Computed values

amorphous Ga-Zn-O with Ga:Zn = 5:1, O atom (bonded to 3 Ga; 3.10 Å from the defect) at interstitial H (charge +1; as a hydroxyl; nearest metals Ga at 2.5 Å, Ga at 2.6 Å, Ga at 3.1 Å, Ga at 3.4 Å and Ga at 3.5 Å)
functional: r²SCAN
remark: not checked against measurements; a learned potential made the glass; without the cell's charged background, about 0.2 eV higher per unit of positive charge; with the core hole its sign may differ
O 1s XPS binding energy shift (initial-state approximation) referenced to the mean of all O sites in the defect-free film: 0.34 eV
defect-induced initial-state shift in the O 1s binding energy of the same atom: 0.10 eV

monoclinic HfO2 in P21/c, Si incorporated on the Hf sublattice adjacent to La incorporated on the Hf sublattice (Si_Hf–La_Hf), charge 0, spin 1/2, about C1 symmetry, nucleus: O with 1 O at 2.10 Å and 3 Hf at 2.11 to 2.17 Å, with the most spin
functional: PBEsol on HSE06 geometries
remark: a lower, rearranged state exists
isotropic ¹⁷O hyperfine constant A_iso: -51.2 MHz
anisotropic ¹⁷O hyperfine coupling constant b (A∥ = a + 2b): -75.1 MHz
CQ(¹⁷O): -6.08 MHz
N↑ − N↓ in the atom's Voronoi cell: 0.470 electrons